(OH + H)/Si(100)-(2×1) (one pair per dimer, all OH on one side of the row), N atom (in a molecule with no bond to the surface; bonded to 2 C and Hf; one of 3 alike) of intact adsorbed HfCp(NMe2)3, adsorbed at a surface density of 0.85 × 10¹⁴ per cm²
functional: HSE06 ΔSCF on r²SCAN+rVV10 geometries
remark: not checked against measurements; the surface is metastable, as it has a lower form
core-level N 1s binding-energy shift (relative to N bonded to 2 C and Hf in gaseous HfCp(NMe2)3, a mean over 3 such atoms): 0.10 eV